{"compound": "single Ru atom adsorbed on Mo(100)", "method": "r²SCAN+rVV10", "remark": "this method missed its lab check on metal adatoms; the slab's magnetism may be an artefact", "adsorption energy relative to the free atom (negative = bound) [eV]": -6.387}
{"compound": "a single Cu adatom on Cu(111) under 1.5% of biaxial compression", "method": "PBEsol", "remark": "the same calculation in r2SCAN+rVV10 missed its lab check on metal adatoms", "adsorption energy relative to the free atom (negative = bound) [eV]": -3.092}